Simulation summary

r2SCAN gives Ag2Cr3SbS8 (R-3m) a silver electric field gradient (V_zz) of -3.16 ×10²¹ V/m², a η of the EFG at Ag of 0.00, a chromium electric field gradient (V_zz) of -2.64 ×10²¹ V/m², a η of the EFG at Cr of 0.08, a Cr NQCC (absolute value) of 9.59 MHz and a highest-frequency Cr NQR line of 4.80 MHz.
r2SCAN predicts that Mg3CuGa3Ge2 (P-62m) has a magnesium electric field gradient (V_zz) of -0.20 ×10²¹ V/m², a η of the EFG at Mg of 0.18, a Mg NQCC (absolute value) of 0.972 MHz, a highest-frequency Mg NQR line of 0.290 MHz, a copper electric field gradient (V_zz) of 0.12 ×10²¹ V/m² and a η of the EFG at Cu of 0.00.
r2SCAN+rVV10 predicts that C12H8CdN2O5 (P-1) has a cadmium electric field gradient (V_zz) of 11.8 ×10²¹ V/m² and a η of the EFG at Cd of 0.74.
r2SCAN+rVV10 gives Bi3 Ce1 Se8 Tl3 (R-3m) a thallium electric field gradient (V_zz) of -6.36 ×10²¹ V/m², a η of the EFG at Tl of 0.21, a bismuth electric field gradient (V_zz) of 5.70 ×10²¹ V/m², a η of the EFG at Bi of 0.32, a Bi NQCC (absolute value) of 58.2 MHz and a highest-frequency Bi NQR line of 9.62 MHz.
r2SCAN+rVV10 predicts that Cs2ReBr5Cl (I4mm) has a cesium electric field gradient (V_zz) of 0.96 ×10²¹ V/m², a η of the EFG at Cs of 0.03, a Cs NQCC (absolute value) of 0.080 MHz, a highest-frequency Cs NQR line of 0.017 MHz, a rhenium electric field gradient (V_zz) of -3.67 ×10²¹ V/m² and a η of the EFG at Re of 0.00.
r2SCAN+U+rVV10 gives Br4 F2 Rb2 W1 (C2/m) a rubidium electric field gradient (V_zz) of 2.43 ×10²¹ V/m², a η of the EFG at Rb of 0.96, a Rb NQCC (absolute value) of 7.83 MHz, a highest-frequency Rb NQR line of 4.48 MHz, a tungsten electric field gradient (V_zz) of 37.2 ×10²¹ V/m² and a η of the EFG at W of 0.07.
r2SCAN+rVV10 predicts that Ag1 Fr5 O2 Se1 (P4/mmm) has a silver electric field gradient (V_zz) of -27.3 ×10²¹ V/m², a η of the EFG at Ag of 0.00, an oxygen electric field gradient (V_zz) of 8.95 ×10²¹ V/m², a η of the EFG at O of 0.00, an O NQCC (absolute value) of 5.54 MHz and a highest-frequency O NQR line of 1.66 MHz.
r2SCAN+rVV10 gives Cu2 Ge1 Se1 Te2 (Imm2) a copper electric field gradient (V_zz) of -1.17 ×10²¹ V/m², a η of the EFG at Cu of 0.02, a Cu NQCC (absolute value) of 6.25 MHz, a highest-frequency Cu NQR line of 3.13 MHz, a germanium electric field gradient (V_zz) of 6.47 ×10²¹ V/m² and a η of the EFG at Ge of 0.91.
r2SCAN gives La2PdGa3Ge4 (P-4m2) a lanthanum electric field gradient (V_zz) of 3.08 ×10²¹ V/m², a η of the EFG at La of 0.25, a La NQCC (absolute value) of 15.3 MHz, a highest-frequency La NQR line of 3.27 MHz, a palladium electric field gradient (V_zz) of -2.31 ×10²¹ V/m² and a η of the EFG at Pd of 0.00.
r2SCAN gives Ca2 Ga1 In3 (Pmm2) a gallium electric field gradient (V_zz) of 5.12 ×10²¹ V/m², a η of the EFG at Ga of 0.23, a Ga NQCC (absolute value) of 21.2 MHz and a highest-frequency Ga NQR line of 10.7 MHz.
r2SCAN gives As2 C1 Nb4 (Pbam) a carbon electric field gradient (V_zz) of -0.39 ×10²¹ V/m², a η of the EFG at C of 0.27, an arsenic electric field gradient (V_zz) of 7.21 ×10²¹ V/m², a η of the EFG at As of 0.35, an As NQCC (absolute value) of 54.2 MHz and a highest-frequency As NQR line of 27.7 MHz.
r2SCAN predicts that Mg2SnGeP4 (I-4) has a tin electric field gradient (V_zz) of -0.21 ×10²¹ V/m², a η of the EFG at Sn of 0.00, a germanium electric field gradient (V_zz) of 0.50 ×10²¹ V/m², a η of the EFG at Ge of 0.00, a Ge NQCC (absolute value) of 2.37 MHz and a highest-frequency Ge NQR line of 0.396 MHz.
r2SCAN gives Au2 Ca1 Ga1 (Pnma) a calcium electric field gradient (V_zz) of -1.42 ×10²¹ V/m², a η of the EFG at Ca of 0.36, a Ca NQCC (absolute value) of 1.40 MHz, a highest-frequency Ca NQR line of 0.297 MHz, a gallium electric field gradient (V_zz) of 5.78 ×10²¹ V/m² and a η of the EFG at Ga of 0.18.
r2SCAN predicts that Al2 Au1 Ni2 (P4/mbm) has a nickel electric field gradient (V_zz) of -1.78 ×10²¹ V/m², a η of the EFG at Ni of 0.95, a Ni NQCC (absolute value) of 6.97 MHz, a highest-frequency Ni NQR line of 3.98 MHz, an aluminum electric field gradient (V_zz) of 2.61 ×10²¹ V/m² and a η of the EFG at Al of 0.65.
r2SCAN predicts that C1 Nb1 P1 V1 (P-6m2) has a niobium electric field gradient (V_zz) of 1.58 ×10²¹ V/m², a η of the EFG at Nb of 0.00, a Nb NQCC (absolute value) of 12.3 MHz, a highest-frequency Nb NQR line of 2.04 MHz, a vanadium electric field gradient (V_zz) of 0.08 ×10²¹ V/m² and a η of the EFG at V of 0.00.
r2SCAN+U predicts that CsMnF4·2H2O (C2/c) has a cesium electric field gradient (V_zz) of 5.73 ×10²¹ V/m², a η of the EFG at Cs of 0.05, a Cs NQCC (absolute value) of 0.475 MHz, a highest-frequency Cs NQR line of 0.102 MHz, a manganese electric field gradient (V_zz) of -4.98 ×10²¹ V/m² and a η of the EFG at Mn of 0.06.
r2SCAN+rVV10 gives MgInSn2Se5 (Cmc21) a magnesium electric field gradient (V_zz) of -0.14 ×10²¹ V/m², a η of the EFG at Mg of 0.36, a Mg NQCC (absolute value) of 0.682 MHz, a highest-frequency Mg NQR line of 0.200 MHz, an indium electric field gradient (V_zz) of 7.19 ×10²¹ V/m² and a η of the EFG at In of 0.46.
r2SCAN gives Bi2BrF5 (Immm) a bismuth electric field gradient (V_zz) of 11.8 ×10²¹ V/m², a η of the EFG at Bi of 0.72, a Bi NQCC (absolute value) of 120 MHz, a highest-frequency Bi NQR line of 19.2 MHz, a bromine electric field gradient (V_zz) of -19.9 ×10²¹ V/m² and a η of the EFG at Br of 0.35.
r2SCAN gives C2 Er1 Ni1 (Amm2) a nickel electric field gradient (V_zz) of -0.80 ×10²¹ V/m², a η of the EFG at Ni of 0.22, a Ni NQCC (absolute value) of 3.13 MHz, a highest-frequency Ni NQR line of 1.58 MHz, a carbon electric field gradient (V_zz) of -2.69 ×10²¹ V/m² and a η of the EFG at C of 0.25.
r2SCAN+rVV10 gives Ce2 Cs3 Li1 Te6 (C2/m) a lithium electric field gradient (V_zz) of 0.016 ×10²¹ V/m², a η of the EFG at Li of 0.67, a Li NQCC (absolute value) of 0.015 MHz, a highest-frequency Li NQR line of 0.008 MHz, a cerium electric field gradient (V_zz) of 3.12 ×10²¹ V/m² and a η of the EFG at Ce of 0.05.
r2SCAN+rVV10 predicts that C4H12Cl4FeN (Pma2) has a nitrogen electric field gradient (V_zz) of 0.027 ×10²¹ V/m², a η of the EFG at N of 0.03, a N NQCC (absolute value) of 0.013 MHz, a highest-frequency N NQR line of 0.010 MHz, an iron electric field gradient (V_zz) of 0.97 ×10²¹ V/m² and a η of the EFG at Fe of 0.20.
r2SCAN predicts that Fe2 Mn1 Ru1 (I4/mmm) has a ruthenium electric field gradient (V_zz) of -6.07 ×10²¹ V/m², a η of the EFG at Ru of 0.00, a Ru NQCC (absolute value) of 67.6 MHz and a highest-frequency Ru NQR line of 20.3 MHz.
r2SCAN+rVV10 gives CsSeO2F (P21/m) an oxygen electric field gradient (V_zz) of 12.2 ×10²¹ V/m², a η of the EFG at O of 0.47, an O NQCC (absolute value) of 7.57 MHz, a highest-frequency O NQR line of 2.18 MHz, a fluorine electric field gradient (V_zz) of 16.3 ×10²¹ V/m² and a η of the EFG at F of 0.00.
r2SCAN predicts that Ag1 Al2 B2 O7 (C2) has a silver electric field gradient (V_zz) of -16.3 ×10²¹ V/m², a η of the EFG at Ag of 0.28, an aluminum electric field gradient (V_zz) of -3.05 ×10²¹ V/m², a η of the EFG at Al of 0.26, an Al NQCC (absolute value) of 10.8 MHz and a highest-frequency Al NQR line of 3.20 MHz.
r2SCAN+U+rVV10 gives Fe1 I6 Zr1 (P-31m) an iodine electric field gradient (V_zz) of -25.0 ×10²¹ V/m², a η of the EFG at I of 0.61, an I NQCC (absolute value) of 416 MHz and a highest-frequency I NQR line of 117 MHz.
r2SCAN predicts that Rh1 Sn1 Ti2 (P4/mmm) has a tin electric field gradient (V_zz) of -8.07 ×10²¹ V/m² and a η of the EFG at Sn of 0.00.
r2SCAN+rVV10 gives C7H5Cl2NO (Cc) an oxygen electric field gradient (V_zz) of -14.5 ×10²¹ V/m², a η of the EFG at O of 0.21, an O NQCC (absolute value) of 8.99 MHz, a highest-frequency O NQR line of 2.67 MHz, a nitrogen electric field gradient (V_zz) of -5.60 ×10²¹ V/m² and a η of the EFG at N of 0.67.
r2SCAN gives Ag1 La1 Zr2 (P4mm) a lanthanum electric field gradient (V_zz) of -20.6 ×10²¹ V/m², a η of the EFG at La of 0.00, a La NQCC (absolute value) of 102 MHz, a highest-frequency La NQR line of 22.0 MHz, a silver electric field gradient (V_zz) of -4.51 ×10²¹ V/m² and a η of the EFG at Ag of 0.00.
r2SCAN+U predicts that Cd1 Cs2 F6 Ni1 (Fm-3m) has a cesium electric field gradient (V_zz) of 0.00 ×10²¹ V/m², a cadmium electric field gradient (V_zz) of 0.012 ×10²¹ V/m², a η of the EFG at Cd of 0.00, a nickel electric field gradient (V_zz) of 0.00 ×10²¹ V/m², a fluorine electric field gradient (V_zz) of 10.6 ×10²¹ V/m² and a η of the EFG at F of 0.00.
r2SCAN+rVV10 predicts that C12H6O4S2 (P21/c) has a sulfur electric field gradient (V_zz) of 18.6 ×10²¹ V/m², a η of the EFG at S of 0.84, a S NQCC (absolute value) of 31.2 MHz and a highest-frequency S NQR line of 17.4 MHz.
r2SCAN+rVV10 predicts that Cs3 O3 Rh1 (Cmcm) has a rhodium electric field gradient (V_zz) of -41.0 ×10²¹ V/m² and a η of the EFG at Rh of 0.10.
r2SCAN predicts that Ca2 Ge3 Pt4 Ti1 (P-4m2) has a calcium electric field gradient (V_zz) of -0.87 ×10²¹ V/m², a η of the EFG at Ca of 0.70, a Ca NQCC (absolute value) of 0.856 MHz, a highest-frequency Ca NQR line of 0.174 MHz, a titanium electric field gradient (V_zz) of 0.79 ×10²¹ V/m² and a η of the EFG at Ti of 0.00.